Simulation summary

Pt$_2$BrCl in R3m, rhombohedral
functional: r2SCAN+rVV10 shifted to the HSE06 gap
theoretical absorption threshold measured from the band-gap energy: 0.21 eV
E$_{onset}$ (direct absorption, α = 10/μm): 2.04 eV
direct absorption coefficient at 589 nm: 19 per μm
maximum theoretical PV efficiency for a 0.5-micrometer-thick absorber (direct absorption only): 24.4 %

K$_2$Zn(H$_2$P$_2$O$_7$)$_2$·2H$_2$O in P$\bar{1}$, triclinic
functional: r2SCAN meta-GGA
band-gap shift per unit pressure: 85.9 meV/GPa
theoretical volumetric deformation potential of the energy gap: -2.05 eV
theoretical dE_g^dir/d ln V: -1.99 eV
bulk modulus B: 23.8 GPa